DFT results

neptunium trichloride in P63/m was studied in DFT-PBEsol, where its formation energy per atom equals -1.71 eV/atom. When it is measured, the formation enthalpy is -904 kJ/mol, or -2.34 eV/atom (hexagonal, 298 K).
Cu1 Mg3 Si2 Y3 in P-62m was studied in r2SCAN-L, where its formation energy per atom equals -0.55 eV/atom.
LuAuO2 in R-3m was studied in DFT (LDA), where its formation energy per atom equals -2.41 eV/atom.
Within DFT-PBEsol, Ir1 Mo1 O6 Ru1 in P-3m1 (under 4 GPa) (remark: doubtful: differences from other cells or methods may come from unequal k-meshes, smearings or other settings) is found to have a highest spin magnetic moment among all atomic sites of 1.122 μB.
Hg6 Pb1 Se6 Sn1 Te2 in Pm was studied in DFT (r2SCAN), where its density of states within about 0.4 eV of the Fermi energy equals 0.235 states/eV per atom.
Within DFT-PBEsol, NdNb2Al4 in I4/mmm is found to have a calculated band gap E_g of 0.00 eV.
In2 Ni3 Te2 in C2/m was studied in PET-OMat-S (machine-learned potential), where its lowest Γ-point phonon frequency excluding acoustic modes (imaginary reported as negative) equals 62.01 cm-1.
Within DFT-PBEsol, Cd1 Mn1 Pd1 Ti1 in Pmmm (under biaxial strain of +1.5% in the (010) plane) (remark: doubtful) is found to have a maximum first-shell bond length around titanium of 2.921 Å and a strain perpendicular to the (010) plane of -1.761 %.
Within DFT (LDA), a 2D form of Ge2 Se1 Te1 (+1.5% uniaxial strain along the shortest lattice vector) (remark: doubtful) is found to have an ionisation energy of 4.45 eV.
Within DFT (r2SCAN), Cr2 Ga1 N1 in R3m is found to have a crystallographic density D_x of 6.671 g/cm³, an avg. NN distance r_NN of 2.177 Å, a lattice constant a of 2.899 Å, a c-axis lattice parameter of 19.25 Å and a minimum distance from Ga to any other atom of 2.660 Å. Experimentally, Cr2 Ga1 N1 (P63/mmc) has a density of 6.82 g/cm³ (theoretical density from lattice parameters).
Within DFT-PBEsol, Ti2Ir2In in P4/mbm is found to have a mean atomic volume of 16.2 Å³/atom.
C5H8F4N2O in C2/c (+1.5% biaxial strain in the (001) plane, other dimensions held) was studied in r2SCAN+D3(BJ) (remark: doubtful), where its effective mass of electrons equals 2.71 mₑ.